First-principles data

interstitial H at the coincidence heterointerface joining Si-terminated NiSi₂(111) to N-terminated TiN(111), solute at its lowest-energy site, one per 0.88 nm², with TiN strained -2.8% and -2.8% to fit a 7:12 surface-cell match at 10.9° rotation by r²SCAN (remark: an idealized interface, with no sites tried inside the TiN) → shortest H-N distance from the solute 1.04 Å, Bader charge of the H solute 0.37 e, Voronoi volume of the H solute 10.4 Å³